Simulation summary

Ge4SSe2Te in P4mm by PBEsol → frequency of the lowest Γ-point optical mode (negative values denote imaginary frequencies) -104.3 cm^-1
tetragonal LaBiO$_{2}$I$_{2}$ in P4mm by HSE06+D3(BJ) → E$_{f}$ -2.16 eV per atom
FrNaCuPo2 in I-4m2 by PET-MAD-S 1.6 (machine-learned potential) (remark: doubtful: it relaxed to a cell whose proportions differ from the given one's by over 8%; without LO-TO splitting) → highest optical phonon frequency at Γ 236 cm^-1
CsRbLi4Bi2 in Pmm2 by AM05 → calculated band gap 0.32 eV
tetragonal Mn$_{2}$InGe in P4/mmm by SCAN+rVV10 (remark: doubtful: it relaxed to a cell whose proportions differ from the given one's by over 8%) → magnetization M 1.71 Bohr magnetons per atom
trigonal MgCd$_{2}$Zn$_{5}$Te$_{8}$ in P3m1 by r2SCAN (remark: without LO-TO splitting) → highest optical phonon frequency at Γ 285 cm^-1
trigonal ordered Hf$_{1.5}$Zr$_{0.5}$Al in P$\bar{3}$m1 by HSE06 (remark: doubtful: it includes the strain energy of another functional's geometry) → E$_{f}$ -0.32 eV per atom
tetragonal ordered Mg$_{0.5}$Zn$_{0.5}$O in P$\bar{4}$m2, -1% uniaxial strain along [001] by PBEsol on HSE06 bands+SOC → directionally averaged electron mobility at 300 K 217.8 cm² V⁻¹ s⁻¹, electron mobility μ$_{e}$ in the loading direction at T = 300 K 213.7 cm² V⁻¹ s⁻¹, mean transverse electron mobility (⊥ to the loading axis, 300 K) 219.9 cm² V⁻¹ s⁻¹
AgSbSn in I4mm by HSE06 (remark: doubtful: it relaxed to a cell whose proportions differ from the given one's by over 8%) → E$_{f}$ 0.14 eV per atom
trigonal W$_{2}$CrSe$_{4}$Te$_{2}$ in P3m1, -3.6% uniaxial strain along [0001] by r2SCAN+rVV10 (remark: not the ground state; doubtful) → a 3.353 Å, c 20.02 Å, crystal density 8.441 g/cc, average distance from each atom to its closest neighbor 2.554 Å, minimum first-shell distance around Se 2.538 Å, distance from Se to its farthest first-shell neighbor 2.539 Å
CaIrRuGe2 in I-4m2 by HISS+SOC → volume 17.7 Å^3/atom
hexagonal BaCu$_{3}$B$_{2}$ in P6/mmm by PET-MAD-S 1.6 (machine-learned potential) → incompressibility 112 GPa
Ga3P2N in P3m1 by PBEsol (remark: without LO-TO splitting) → highest optical phonon frequency at Γ 572 cm^-1
tetragonal LaHf$_{2}$Ni in P4/mmm by PBEsol+DMFT → maximum long-time d-shell magnetic moment in the paramagnetic phase 0.119 Bohr magnetons, instantaneous d-shell moment (maximum over sites) 1.055 Bohr magnetons, quasiparticle mass enhancement 1.088
tetragonal MnCo$_{5}$P in P4/mmm by PET-OMat-S (machine-learned potential) → frequency of the lowest Γ-point optical mode (negative values denote imaginary frequencies) 174.7 cm^-1
tetragonal Ba$_{2}$TiTaO$_{6}$ in P4/mmm by MACE-MPA-0 (machine-learned potential) → G$_{H}$ 86.56 GPa, Young's modulus (Voigt–Reuss–Hill average) 217.4 GPa, elastic stiffness c11 256.7 GPa, elastic stiffness c12 78.50 GPa, elastic stiffness c13 94.73 GPa, elastic stiffness c33 291.4 GPa